{"compound": "S on O's site near the interface of amorphous Al2O3 on monolayer MoS2", "system": "site in the amorphous Al₂O₃ film, 1.0 Å off interface 1, CN = 3 (Al)", "method": "HISS", "remark": "one site in one model; shallow levels aren't counted; includes a wider rearrangement of the stack", "q_stable at E_F = E_V(monolayer MoS₂) [e]": 2, "thermodynamically stable charge state q at E_F = E_c of monolayer MoS₂ [e]": 0.00}